BEEF-vdW predicts that HfTiV2O8 [Cmmm, #65] has a net moment of 0.17 μB/atom. HSEsol gives a (10-10)-oriented Mn6Ge2P surface [P-62m, #189] (d_slab = 5.5 Å) a net moment of 2.57 μB/atom. r²SCAN gives Sc4CoNi3 [P4/mmm, #123] a net moment of 0.15 μB/atom. r²SCAN gives a (001)-oriented Fe3Ni4 surface [Immm, #71] (d_slab = 8.7 Å) a net moment of 1.70 μB/atom. r²SCAN predicts that MnPdCoNi5 [Amm2] has a net moment of 1.19 μB/atom. r2SCAN+SOC predicts that the (100) surface of WRhNi6 [I4/mmm] (3.6 Å film) has a net moment of 0.26 μB/atom. GGA-PBEsol gives Cs2MnCl4Br2 [I4/mmm, #139] a net moment of 0.33 μB/atom. GGA-PBEsol predicts that a (11-20)-oriented RbLiRhF6 surface [P312, #149] (d_slab = 10.5 Å) has a net moment of 0.11 μB/atom.